Simulation summary

| Crystal | Space group | Theory | Result |
|---|---|---|---|
| Mn1 Se2 | R-3m | r2SCAN + spin-orbit coupling | orbital moments (spins along c, Mn) 0.029 μB; orbital moments (spins along c, Se) 0.018 μB; orbital moments (spins along b, Mn) 0.026 μB; orbital moments (spins along b, Se) 0.017 μB |
| Fe8 Si1 Ti3 | R3m | r2SCAN + spin-orbit coupling | orbital moments (spins along c, Si) -0.003 μB; orbital moments (spins along a, Si) -0.003 μB |